Calculated properties

Within optB88-vdW//rev-vdW-DF2, RhCl(PF3)2 on Cl-precovered Rh(211) (5.6 Cl/nm²) (simulation cell of 1.78 nm² in the surface plane) (remark: the same calculation in rev-vdW-DF2 missed its lab check on clean surfaces; a bond is so stretched that an adsorbate may be little more than its pieces; an adsorbed state may be short-lived; it may split as it lands) is found to have an E_ad (negative = bound) of -2.96 eV and an adsorption energy penalty vs. the clean surface (positive = weaker binding) of 1.26 eV.
(allyl)(cyclopentadienyl)palladium adsorbed on bare Cu(111) (adsorbed as the whole molecule, 1.14 per square nanometre) was studied in r2SCAN+rVV10 (remark: this method missed its lab check; partly dissociated, with a bond stretched by over 18%), where its energy of adsorption, negative when adsorption is favorable equals -1.96 eV.